LDA run on CuMo(101) slab in P4/mmm, No. 123, film thickness 8.7 Å finished: E_surf = 2.56 J m⁻²
r2SCAN run on Pb4Se3Te(100) slab in Imm2, No. 44, film thickness 12.4 Å finished: E_surf = 0.14 J m⁻²
HSE06 run on MnCr2TaO8 in Cmmm, (100) surface, 9.5 Å film (remark: not the ground state; doubtful: it includes the strain energy of another functional's geometry) finished: E_surf = 0.87 J m⁻²
r2SCAN run on Pb3MgS3Se(010) slab in Cm, No. 8, film thickness 8.2 Å finished: E_surf = 0.33 J m⁻²